compound & system & method & remark & result \\
\hline
hydroxylated anatase TiO$_{2}$ (001) facet with 4.7 singly coordinated OH groups per nm² & O atom (in C4H11O3Ti; bonded to C and Ti) of the adsorbed product of the step O-Ti(OEt)3* + H2O → O-Ti(OH)(OEt)2* + EtOH (earlier: Ti(OEt)4 monomer binds at O-H and loses OEt as EtOH), coverage 0.78 per nm² & r²SCAN ΔSCF on r²SCAN+rVV10 geometries & not checked against measurements; the real surface's full reconstruction is left out; the product may have lower forms & core-level O 1s binding-energy shift (relative to O bonded to C and Ti in gaseous Ti(OEt)4) -0.09 eV; initial-state part of the O 1s shift (relative to O bonded to C and Ti in gaseous Ti(OEt)4) 1.08 eV; final-state (screening) part of the O 1s shift (relative to O bonded to C and Ti in gaseous Ti(OEt)4) -1.17 eV \\
HfO$_{2}$ film on the Si(001) substrate & O atom (bonded to 2 Hf at 1.96 to 1.99 Å with an angle of 128°; 4.0 Å from the defect's centre; 2.4 Å into the amorphous HfO2 from the interface) at an O vacancy (charge 0; 3.2 Å into the amorphous HfO2 from the interface) in a stack & PBEsol ΔSCF on HSE06 geometries & atoms' shifts narrowly missed their lab check; one small model of the interface & core-level O 1s binding-energy shift (relative to the mean line inside the amorphous HfO2 without the defect) -0.37 eV; initial-state part of the O 1s shift (relative to the mean line inside the amorphous HfO2 without the defect) -0.04 eV; final-state (screening) part of the O 1s shift (relative to the mean line inside the amorphous HfO2 without the defect) -0.33 eV \\
bare hexagonal La2O3(0001) & O atom (bonded to C, and to 2 La of the surface) of intact adsorbed acetic acid, coverage 0.83 per nm² & PBEsol ΔSCF on r²SCAN+rVV10 geometries & not checked against measurements; at best metastable, as a reacted form is lower; a little less sure, as it converged slowly & core-level O 1s binding-energy shift (relative to O bonded to C in gaseous AcOH) -3.23 eV \\
amorphous HfO$_{2}$ on an amorphous InGaZnO$_{4}$ substrate & O atom (bonded to 1 Ga at 1.85 Å, 1 Zn at 1.96 Å and 1 In at 2.15 Å; 2.6 Å from the defect's centre; 5.2 Å into the amorphous InGaZnO4 from the interface) at an O vacancy (charge 0; 6.3 Å into the amorphous InGaZnO4 from the interface) in a stack & r²SCAN ΔSCF on HSE06 geometries & atoms' shifts narrowly missed their lab check; one small model of the interface; includes a wider rearrangement of the stack & core-level O 1s binding-energy shift (relative to the same atom without the defect) -0.21 eV \\
SiO2 on the polar faces of 4H-SiC & O atom (bonded to 1 Si at 1.59 Å and 1 Sb at 1.94 Å with an angle of 142°; bonded to the added Sb; 4.8 Å into the amorphous SiO2 from the interface at the Si face (0001) of 4H-SiC) at a Si dangling bond (backed by three O) with Sb in place of the Si (charge 0; 4.8 Å into the amorphous SiO2 from the interface at the Si face (0001) of 4H-SiC) in a stack & HSE06 ΔSCF & atoms' shifts narrowly missed their lab check; one small model of the interface & core-level O 1s binding-energy shift (relative to the same atom without the defect) -0.95 eV \\
Si(100)-(2×1) with one NH$_{2}$ and one H coadsorbed on each dimer in a non-alternating arrangement along the row & O atom (bonded to 2 Si of the surface; O-surface Si 1.65 to 1.67 Å) of reacted RuO4 (split into ORu (on Si) and 3 × O (on Si)), coverage 0.85 per nm² & PBEsol ΔSCF on r²SCAN+rVV10 geometries & not checked against measurements; other products may be lower & core-level O 1s binding-energy shift (relative to O bonded to Ru in gaseous RuO4) -3.99 eV \\
Si$_{4}$O$_{5}$N$_{2}$ film on the Si(001) substrate & O atom (bonded to 2 Si at 1.61 to 1.68 Å with an angle of 119°; 3.2 Å from the defect's centre; 0.6 Å into the Si from the interface) at a Si dangling bond (backed by three Si, a model of the Pb1 centre) with P in place of the Si (charge 0; 0.9 Å into the Si from the interface) in a stack & r²SCAN ΔSCF on HSE06 geometries & atoms' shifts narrowly missed their lab check; one small model of the interface; includes this model's interface dipole & core-level O 1s binding-energy shift (relative to the mean line inside the amorphous Si4O5N2 without the defect) -1.33 eV \\
SiO2 on Si(001) & added O atom (bonded to 2 Si at 1.64 to 1.65 Å with an angle of 136°; 0.7 Å into the Si from the interface) at a Si dangling bond (backed by three Si, a model of the Pb1 centre) with added O (charge 0; spin moment 1 μB; 0.6 Å into the Si from the interface) in a stack & r²SCAN ΔSCF on HSE06 geometries & atoms' shifts narrowly missed their lab check; one small model of the interface; the mean of any spin-split line; the defect has rebonded away from its first site; includes this model's interface dipole & core-level O 1s binding-energy shift (relative to the mean line inside the amorphous SiO2 without the defect) -1.62 eV \\
amorphous HfO$_{2}$ on an amorphous SiO$_{2}$ substrate & O atom (bonded to 3 Hf at 2.01 to 2.22 Å; 2.3 Å from the defect's centre; 2.3 Å into the amorphous HfO2 from the interface) at an O vacancy with added H (charge -1; 1.5 Å into the amorphous HfO2 from the interface) in a stack & r²SCAN ΔSCF on HSE06 geometries & atoms' shifts narrowly missed their lab check; one small model of the interface & core-level O 1s binding-energy shift (relative to the mean line inside the amorphous HfO2 without the defect) 0.37 eV \\
o-HfO$_{2}$(100)/a-Al$_{2}$O$_{3}$ heterostructure & O atom (bonded to 2 Al at 1.73 to 1.83 Å and 1 Hf at 2.15 Å; 0.6 Å into the amorphous Al2O3 from the interface) in a stack & r²SCAN ΔSCF on HSE06 geometries & atoms' shifts narrowly missed their lab check; one small model of the interface & core-level O 1s binding-energy shift (relative to the mean line inside the amorphous Al2O3) -0.70 eV \\
amorphous In-Ga-Zn oxide (In:Ga:Zn = 1:3:6) & O atom (neighbours Zn at 1.89 Å (which has 3 O), Zn at 1.99 Å (5 O), Zn at 2.00 Å (4 O), In at 2.23 Å (5 O)), defect-free, quenched sample 5 & r²SCAN ΔSCF & not checked against measurements; a learned potential made the glass & core-level O 1s binding-energy shift (relative to its element's mean in the defect-free film) -0.01 eV \\
amorphous HfO$_{2}$ on an amorphous In$_{3}$GaZn$_{2}$O$_{8}$ substrate & O atom (bonded to 1 Zn at 1.95 Å and 2 Hf at 2.09 to 2.16 Å; 3.1 Å from the defect's centre; 0.2 Å into the amorphous HfO2 from the interface) at interstitial O (charge -2; 0.8 Å into the amorphous In3GaZn2O8 from the interface) in a stack & r²SCAN ΔSCF on HSE06 geometries & atoms' shifts narrowly missed their lab check; one small model of the interface; includes a wider rearrangement of the stack & core-level O 1s binding-energy shift (relative to the same atom without the defect) -0.24 eV \\
amorphous In-Zn oxide (In:Zn = 1:5) & O atom (of a hydroxyl; neighbours Zn at 2.04 Å (which has 4 O), Zn at 2.13 Å (4 O), Zn at 2.17 Å (5 O); H at 0.975 Å; 0.97 Å from the defect) at interstitial H (charge +1; as a hydroxyl; nearest metals Zn at 2.4 Å, Zn at 2.4 Å, Zn at 2.5 Å, Zn at 2.8 Å and Zn at 2.8 Å) & LAK ΔSCF on r²SCAN geometries & a learned potential made the glass; without the cell's charged background, about 0.2 eV higher per unit of positive charge & core-level O 1s binding-energy shift (relative to its element's mean in the defect-free film) 1.80 eV \\
(0001) face of ruthenium with 25% of its hcp hollows filled by oxygen in a 2×2 superstructure & O atom (bonded to H and P; donating an H bond to O; one of 2 alike) of intact adsorbed BuPO3H2, coverage 0.57 per nm² & r²SCAN ΔSCF on r²SCAN+rVV10 geometries & not checked against measurements & core-level O 1s binding-energy shift (relative to O bonded to H and P in gaseous BuPO3H2, after adding the adsorbate-free surface's work function) -1.53 eV; initial-state part of the O 1s shift (relative to O bonded to H and P in gaseous BuPO3H2, after adding the adsorbate-free surface's work function) 0.55 eV; final-state (screening) part of the O 1s shift (relative to O bonded to H and P in gaseous BuPO3H2, after adding the adsorbate-free surface's work function) -2.08 eV \\
bare Cu2O(111) & O atom (in C4H10AlO; bonded to C and Al) of reacted AlMe2(OiPr) (split into C4H10AlO (on Cu and O) and CH3 (on O)), coverage 0.81 per nm² & HSE06 ΔSCF on r²SCAN+rVV10 geometries & not checked against measurements; another termination may be more stable; the surface is metastable, as it has a lower form; includes a rearrangement of the slab; other products may be lower & core-level O 1s binding-energy shift (relative to O bonded to C and Al in gaseous AlMe2(OiPr)) -0.64 eV \\
amorphous Ga-Zn-O with Ga:Zn = 2:1 & O atom (of a hydroxyl; neighbours Ga at 1.90 Å (which has 4 O), Zn at 2.11 Å (5 O), Zn at 2.14 Å (5 O); H at 1.000 Å; 1.0 Å from the defect) at interstitial H (charge +1; as a hydroxyl; nearest metals Ga at 2.3 Å, Zn at 2.4 Å, Ga at 2.5 Å, Ga at 2.5 Å and Zn at 2.6 Å) & HSE06 ΔSCF on r²SCAN geometries & a learned potential made the glass; without the cell's charged background, about 0.2 eV higher per unit of positive charge & core-level O 1s binding-energy shift (relative to its element's mean in the defect-free film) 0.71 eV \\
amorphous HfO2 on amorphous InGaZn4O7 & O atom (bonded to 1 Ga at 1.85 Å, 1 Zn at 2.02 Å and 2 In at 2.25 to 2.27 Å; 2.3 Å from the defect's centre; 3.2 Å into the amorphous InGaZn4O7 from the interface) at a Zn vacancy with added H (charge -1; 1.4 Å into the amorphous InGaZn4O7 from the interface) in a stack & r²SCAN ΔSCF on HSE06 geometries & atoms' shifts narrowly missed their lab check; one small model of the interface; includes a wider rearrangement of the stack; the passivant doesn't stay bonded at the defect & core-level O 1s binding-energy shift (relative to the same atom without the defect) 0.06 eV \\
amorphous In-Ga-O with In:Ga = 2:1 & O atom (neighbours In at 2.15 Å (which has 5 O), In at 2.21 Å (5 O), In at 2.22 Å (5 O), In at 2.38 Å (6 O); 2.33 Å from the defect) at an O vacancy (charge 0; the missing O was bonded to 2 In and 1 Ga; nearest metals Ga at 1.6 Å, In at 2.0 Å, In at 2.6 Å, In at 3.1 Å and In at 3.4 Å) & r²SCAN ΔSCF & not checked against measurements; a learned potential made the glass & core-level O 1s binding-energy shift (relative to its element's mean in the defect-free film) 0.23 eV \\
amorphous In-Zn-O with In:Zn = 1:3 & O atom (neighbours Zn at 1.87 Å (which has 4 O), Zn at 1.92 Å (4 O), Zn at 1.96 Å (4 O); 3.88 Å from the defect) at an O vacancy holding one H (charge -1; as H on metal; the missing O was bonded to 1 In and 3 Zn; nearest metals In at 1.5 Å, Zn at 1.8 Å, Zn at 1.9 Å, Zn at 2.2 Å and In at 3.3 Å) & HSE06 ΔSCF on r²SCAN geometries & not checked against measurements; a learned potential made the glass; it may ionize in a larger cell; metals trap two of the electrons, and in HSE06 such forms are almost never as stable as charge +1; without the cell's charged background, about 0.2 eV higher per unit of positive charge & core-level O 1s binding-energy shift (relative to its element's mean in the defect-free film) -0.84 eV \\
a-HfO$_{2}$/ML-WSe$_{2}$ & O atom (bonded to 1 H at 0.99 Å and 3 Hf at 2.23 to 2.52 Å; bonded to the added H; 6.7 Å into the amorphous HfO2 from the interface) at interstitial H (charge +1; 6.7 Å into the amorphous HfO2 from the interface) in a stack & HSE06 ΔSCF on HSE06+D3(BJ) geometries & atoms' shifts narrowly missed their lab check; one small model of the interface; includes a wider rearrangement of the stack & core-level O 1s binding-energy shift (relative to the mean line inside the amorphous HfO2 without the defect) 1.55 eV \\
amorphous In-Ga-Zn-O (In:Ga:Zn = 4:1:1) & O atom (neighbours Ga at 1.86 Å (which has 4 O), Zn at 2.02 Å (4 O), In at 2.24 Å (5 O), In at 2.43 Å (6 O); 2.14 Å from the defect) at an O vacancy (charge +2; the missing O was bonded to 2 In and 1 Ga; nearest metals In at 2.0 Å, Ga at 2.1 Å, In at 2.7 Å, Zn at 3.1 Å and Ga at 3.1 Å) & LAK ΔSCF on r²SCAN geometries & not checked against measurements; a learned potential made the glass; without the cell's charged background, about 0.2 eV higher per unit of positive charge & core-level O 1s binding-energy shift (relative to its element's mean in the defect-free film) 0.69 eV \\
Al(111) (clean surface) & O atom (bonded to H and C, and to Al of the surface) of intact adsorbed iPrOH, coverage 0.91 per nm² & PBEsol ΔSCF on r²SCAN+rVV10 geometries & not checked against measurements & core-level O 1s binding-energy shift (relative to O bonded to H and C in gaseous iPrOH, after adding the adsorbate-free surface's work function) -0.42 eV \\
amorphous In-Ga-Zn oxide (In:Ga:Zn = 5:1:6) & O atom (neighbours Zn at 1.94 Å (which has 4 O), Zn at 2.08 Å (5 O), In at 2.12 Å (6 O)), defect-free, quenched sample 7 & LAK ΔSCF on r²SCAN geometries & not checked against measurements; a learned potential made the glass & core-level O 1s binding-energy shift (relative to its element's mean in the defect-free film) -0.54 eV \\
InGaZnO$_{4}$ (amorphous, 6.9 surface OH per nm²) & O atom (in C6H15O3Ti; bonded to H and Ti; accepting an H bond from O) of the adsorbed product of the step O-Ti(OiPr)3* + H2O → O-Ti(OH)(OiPr)2* + iPrOH (earlier: Ti(OiPr)4 binds at O-H and loses OiPr as iPrOH), coverage 0.86 per nm² & HSE06 ΔSCF on r²SCAN+rVV10 geometries & not checked against measurements; one small patch, and a learned potential made the glass; the surface is metastable, as it has a lower form; the product may have lower forms & core-level O 1s binding-energy shift (relative to O bonded to 2 H in gaseous H2O) -3.96 eV \\
amorphous In-Zn oxide (In:Zn = 1:2) & O atom (neighbours Zn at 1.97 Å (which has 4 O), In at 2.08 Å (4 O), In at 2.16 Å (5 O), In at 2.55 Å (6 O); 3.02 Å from the defect) at interstitial H (charge -1; as H on metal; nearest metals Zn at 1.7 Å, In at 2.0 Å, Zn at 2.7 Å, In at 2.8 Å and Zn at 2.9 Å) & LAK ΔSCF on r²SCAN geometries & not checked against measurements; a learned potential made the glass; usually not the lowest form at this charge; includes a lasting rearrangement of the glass; without the cell's charged background, about 0.2 eV higher per unit of positive charge & core-level O 1s binding-energy shift (relative to its element's mean in the defect-free film) 0.48 eV \\
amorphous Ga-Zn-O with Ga:Zn = 5:1 & O atom (neighbours Ga at 1.80 Å (which has 3 O), Ga at 1.93 Å (4 O), Ga at 1.99 Å (5 O); 2.01 Å from the defect) at an O vacancy holding one H (charge +1; as H on metal; the missing O was bonded to 3 Ga and 1 Zn; nearest metals Ga at 1.7 Å, Ga at 2.1 Å, Ga at 2.3 Å, Zn at 2.8 Å and Ga at 3.5 Å) & LAK ΔSCF on r²SCAN geometries & not checked against measurements; a learned potential made the glass; without the cell's charged background, about 0.2 eV higher per unit of positive charge & core-level O 1s binding-energy shift (relative to its element's mean in the defect-free film) 0.71 eV \\
amorphous In-Zn-O with In:Zn = 2:1 & O atom (neighbours Zn at 1.98 Å (which has 4 O), In at 2.16 Å (6 O), In at 2.19 Å (6 O), In at 2.30 Å (6 O)), defect-free, quenched sample 6 & HSE06 ΔSCF on r²SCAN geometries & not checked against measurements; a learned potential made the glass & core-level O 1s binding-energy shift (relative to its element's mean in the defect-free film) -0.07 eV \\
amorphous In-Ga-O with In:Ga = 1:5 & O atom (of a hydroxyl; neighbours Ga at 1.86 Å (which has 4 O), In at 2.11 Å (6 O); H at 1.001 Å; 1.0 Å from the defect) at interstitial H (charge -1; as a hydroxyl; nearest metals Ga at 2.2 Å, Ga at 2.3 Å, In at 2.7 Å, Ga at 3.3 Å and Ga at 3.6 Å) & r²SCAN ΔSCF & a learned potential made the glass; the structure isn't a minimum in HSE06; it may ionize in a larger cell; metals trap two of the electrons, and in HSE06 such forms are almost never as stable as charge +1; without the cell's charged background, about 0.2 eV higher per unit of positive charge & core-level O 1s binding-energy shift (relative to its element's mean in the defect-free film) 0.47 eV \\
GeO2 on Ge(111) & O atom (bonded to 2 Ge at 1.73 to 1.79 Å with an angle of 136°; 3.6 Å from the defect's centre; 0.5 Å into the amorphous GeO2 from the interface) at a Ge dangling bond (backed by three Ge) (charge 0; spin moment 1 μB; 1.0 Å into the Ge from the interface) in a stack & HSE06 ΔSCF & atoms' shifts narrowly missed their lab check; one small model of the interface; the mean of any spin-split line & core-level O 1s binding-energy shift (relative to the mean line inside the amorphous GeO2 without the defect) -0.96 eV \\
amorphous Ga-Zn oxide (Ga:Zn = 1:2) & O atom (neighbours Ga at 1.84 Å (which has 4 O), Zn at 1.89 Å (4 O), Ga at 1.90 Å (4 O); 2.04 Å from the defect) at an O vacancy (charge +2; the missing O was bonded to 1 Ga and 2 Zn; nearest metals Zn at 1.9 Å, Ga at 2.2 Å, Zn at 2.6 Å, Ga at 3.2 Å and Ga at 3.9 Å) & r²SCAN ΔSCF & not checked against measurements; a learned potential made the glass; includes a lasting rearrangement of the glass; without the cell's charged background, about 0.2 eV higher per unit of positive charge & core-level O 1s binding-energy shift (relative to its element's mean in the defect-free film) 1.18 eV \\
Mo(110)/amorphous SiO$_{2}$/Mo(110) with an excess of 1.8 O atoms nm⁻² & O atom (bonded to 2 Si at 1.62 Å with an angle of 126°; 3.4 Å from the defect's centre; 4.2 Å into the amorphous SiO2 from the electrode's outer plane) at interstitial F (1.7 Å into the amorphous SiO2 from the electrode's outer plane) in a stack & LAK ΔSCF on r²SCAN geometries & atoms' shifts narrowly missed their lab check; one small model of the interface; the stack has a lower, rebuilt form & core-level O 1s binding-energy shift (relative to the same atom without the defect) -0.05 eV \\
amorphous Ga-Zn-O with Ga:Zn = 1:1 & O atom (neighbours Ga at 1.86 Å (which has 4 O), Ga at 1.88 Å (4 O), Zn at 2.04 Å (4 O); 3.5 Å from the defect) at an O vacancy (charge 0; the missing O was bonded to 2 Ga and 1 Zn; nearest metals Ga at 1.2 Å, Ga at 1.7 Å, Zn at 2.7 Å, Ga at 3.1 Å and Zn at 3.3 Å) & HSE06 ΔSCF on r²SCAN geometries & not checked against measurements; a learned potential made the glass & core-level O 1s binding-energy shift (relative to its element's mean in the defect-free film) 0.28 eV \\